gas-phase formation of SiHCl2NHNH2 and H2 from SiH2Cl2 and N2H4 by protonolysis; ωB97M-V//ωB97X-D3(BJ) (remark: this method missed its lab check on activation energies); activation enthalpy at 298 K (from separated reactants, singlet path): 126.4 kJ/mol
gas-phase reaction CoCp(C2H4)2 + H2 → CoH(C2H4)2 + CpH; r2SCAN-D4//PBE0-D3(BJ) (remark: not checked against measurements; the products need a change of spin; oxidative addition wasn't searched); activation enthalpy at 298 K (one step, from separated reactants): 192.2 kJ/mol
gas-phase reaction ZrCl3(NHiPr) → ZrCl3(NH2) + propene; ωB97M-V//PBE0-D3(BJ) (remark: not checked against measurements); activation enthalpy at 298 K (one step): 283.0 kJ/mol; Gibbs energy of activation at 298 K and 1 bar (one step): 280 kJ/mol; Gibbs energy of activation at 500 K and 1 bar (one step): 277 kJ/mol; Gibbs energy of activation at 700 K and 1 bar (one step): 274 kJ/mol
gas-phase reaction HfCp2Cl2 + Si(OH)(CH3)(OSiH3)2 → Hf(OSi(CH3)(OSiH3)2)CpCl2 + CpH, second reactant: a molecular model of a silanol beside a methyl; surface modeled: a low-k organosilicate; PBE0-D3(BJ)//ωB97X-D3(BJ) (remark: not checked against measurements); activation enthalpy at 298 K (from separated reactants, singlet path): 35.5 kJ/mol
gas-phase reaction Hf(OtBu)4 + HF → HfF(OtBu)3 + tBuOH; r2SCAN-D4//PBE0-D3(BJ) (remark: not checked against measurements; the saddle lies below the separated products; the reactants first form a complex; the barrier from the reactants' complex may be much higher); activation enthalpy at 298 K (one step, from separated reactants): -57.0 kJ/mol
the gas-phase reaction Te(OMe)2 + H2O → Te(OH)(OMe) + MeOH; ωB97M(2)//PBE0-D3(BJ) (remark: not checked against measurements; the barrier from the reactants' complex may be much higher); activation enthalpy at 298 K (one step, from separated reactants): 53.0 kJ/mol
gas-phase reaction WCp2H2 + NH3 → WCp2H(NH2) + H2; ωB97M(2)//PBE0-D3(BJ) (remark: not checked against measurements; the barrier from the reactants' complex may be much higher); activation enthalpy at 298 K (one step, from separated reactants): 257.0 kJ/mol
the gas-phase reaction Bi(NEtMe)3 → BiH(NEtMe)2 + MeN=CHMe; CCSD(T)//PBE0-D3(BJ) (remark: not checked against measurements); activation enthalpy at 298 K (one step): 192.9 kJ/mol
the gas-phase reaction BMe2(NHiPr) → BMe2(NH2) + propene; r2SCAN-D4//PBE0-D3(BJ) (remark: not checked against measurements); activation enthalpy at 298 K (one step): 325.3 kJ/mol
gas-phase reaction Sc(N(CH3)2)3 → Sc(CH3NCH2)(N(CH3)2) + HN(CH3)2; optB88-vdW//PBE0-D3(BJ) (remark: the same calculation in ωB97M-V missed its lab check on main-group barriers; the saddle lies below the separated products); activation enthalpy at 298 K (one step): 141.2 kJ/mol
gas-phase reaction Zr(OiPr)4 + H2S → Zr(OiPr)3(SH) + iPrOH; PBE0-D3(BJ) (remark: not checked against measurements; the saddle lies below the separated products; the barrier from the reactants' complex may be much higher); activation enthalpy at 298 K (one step, from separated reactants): -2.7 kJ/mol; activation entropy at 298 K and 1 bar (one step, from separated reactants): -184 J/(mol K)
gas-phase reaction C6H5NH2 + Si(O)(OSiH3)2 → Si(OH)(OSiH3)2(NHC6H5), second reactant: a molecular model of a silanone, which is an Si=O; surface modeled: silica; PBE0-D3(BJ)//ωB97X-D3(BJ) (remark: not checked against measurements); activation enthalpy at 298 K (from separated reactants, singlet path): -98.1 kJ/mol